Computed values

Calculations on SnTiS₂ (space group R-3m, No. 166) with DFT-HSE06 yield a calculated Eg of 0.0 eV. With DFT-HSE06, we obtain for Mg3Se2S (space group P-3m1) a calculated Eg of 2.8 eV. Calculations on VZr₁₅O₃₂ (space group P1, No. 1) with r2SCAN+U yield a calculated Eg of 1.7 eV. Calculations on ZrAg₂Te₃ (space group C2/m, No. 12) (start: r²SCAN) with GW (G₀W₀@r2SCAN) yield a calculated Eg of 0.9 eV. Calculations on Ge₃As₂Te₆ (space group R-3m, No. 166) with DFT-HSE06 yield a calculated Eg of 0.5 eV. With DFT-HSE06, we obtain for SrRbCl₃ (space group R-3, No. 148) a calculated Eg of 6.6 eV. With DFT-r2SCAN, we obtain for AlMnCo₂ (space group P4/mmm, No. 123) a calculated Eg of 0.0 eV. With DFT-HSE06, we obtain for Y2ScN3 (space group P-3m1) a calculated Eg of 1.0 eV. Calculations on CuAs₂ (space group P2₁/c, No. 14) with DFT-HSE06 yield a calculated Eg of 1.1 eV. Calculations on AgTaO₃ (silver tantalate) (space group C2/m, No. 12) with DFT-HSE06 yield a calculated Eg of 3.2 eV. Calculations on GaInZnS₄ (space group I-4, No. 82) with DFT-HSE06 yield a calculated Eg of 3.1 eV. Calculations on ScLa₃O₆ (space group Ia-3, No. 206) with DFT-HSE06 yield a calculated Eg of 4.0 eV. Calculations on In₂MgCu₂S₅ (space group Cm, No. 8) with an optimally tuned hybrid with spin-orbit coupling yield a calculated Eg of 1.5 eV. Calculations on CuIn2AsTe2 (space group I-4m2) with DFT-HSE06 yield a calculated Eg of 0.6 eV. Calculations on In2AlN3 (space group Cmc21) with DFT-HSE06 yield a calculated Eg of 2.1 eV. Calculations on ZnBiO₃ (space group R3, No. 146) with DFT-HSE06 yield a calculated Eg of 1.5 eV.